compound, case, method, remark, energy relative to the monoclinic phase [meV per formula unit]
"tetragonal HfO2:Ge (P42/nmc, Ge at 25% of cations)", "zero pressure, one Hf24Ge8O64 SQS", PBEsol, "the same calculation in r2SCAN+rVV10 missed its lab check; the monoclinic phase is strongly distorted; the tetragonal cell is distorted, and is tetragonal only on average", 16.0
"silicon-doped tetragonal ZrO2 (space group P42/nmc) with clustered, neighbouring dopants occupying 12.5% of the cation sites", "Zr28Si4O64 supercell, zero stress", LDA, "the same calculation in r2SCAN+rVV10 missed its lab check; the monoclinic phase is strongly distorted; the tetragonal cell is distorted, and is tetragonal only on average", -49.3
"tetragonal ZrO2:Ge (P42/nmc, Ge at 18.8% of cations)", "zero pressure, one Zr26Ge6O64 SQS", HSE06 on r²SCAN+rVV10 geometries, the same calculation in r2SCAN+rVV10 missed its lab check; the monoclinic phase is strongly distorted, 5.6
antipolar orthorhombic (Pbca) Hf0.5Zr0.5O2 with Al on 9.38% of the cation sites and P on 9.38% of the cation sites, "stress-free, one quasi-random Hf13Zr13Al3P3O64 cell", PBEsol, not checked against measurements, 151.1
Ge-doped antipolar orthorhombic Pbca ZrO2 with 12.5% of the cation sites occupied by Ge, "zero pressure, one Zr28Ge4O64 SQS", r²SCAN+rVV10, not checked against measurements; the monoclinic phase is strongly distorted, 62.6
"antipolar Pbca phase of ZrO2 with Ga and Nb substituted on 12.5% and 12.5% of the cation sites, respectively", "zero pressure, one Zr24Ga4Nb4O64 SQS", LDA, not checked against measurements, 52.8
Si-doped antipolar orthorhombic Pbca ZrO2 with 12.5% of the cation sites occupied by Si, "zero pressure, one Zr28Si4O64 SQS", r²SCAN+rVV10, not checked against measurements; the monoclinic phase is strongly distorted; a more distorted form of the stress-free monoclinic phase is lower, 68.5
"antipolar orthorhombic (Pbca) ZrO2 with La on 12.5% of the cation sites and compensating vacancies on 3.12% of the O sites, with the dopants filling adjacent cation planes in turn, normal to the polar phase's c axis", "Zr28La4O62 supercell, zero stress", r²SCAN+rVV10, not checked against measurements; the antipolar phase is strongly distorted, -37.6
"P:HfO2, tetragonal P42/nmc, 12.5% cation-site substitution with 3.12% cation-site vacancies as charge compensation", "zero pressure, one Hf27P4O64 SQS", LDA, "the same calculation in r2SCAN+rVV10 missed its lab check; the tetragonal cell is distorted, and is tetragonal only on average", -1.5
"tetragonal HfO2:Si (P42/nmc, Si at 12.5% of cations)", "zero pressure, one Hf28Si4O64 SQS", r²SCAN+rVV10, "this method missed its lab check; the monoclinic phase is strongly distorted; the tetragonal cell is distorted, and is tetragonal only on average", 15.5
antipolar Pbca ZrO2 co-doped with 12.5% Gd and 6.25% Ce on the cation sublattice and charge-compensated by 3.12% vacancies on the O sublattice, "zero pressure, one Zr26Gd4Ce2O62 SQS", HSE06 on r²SCAN+rVV10 geometries, not checked against measurements; the antipolar phase is strongly distorted, 23.2
Ti-doped antipolar orthorhombic Pbca HfO2 with 37.5% of the cation sites occupied by Ti, "zero pressure, one Hf20Ti12O64 SQS", r2SCAN, not checked against measurements, 87.3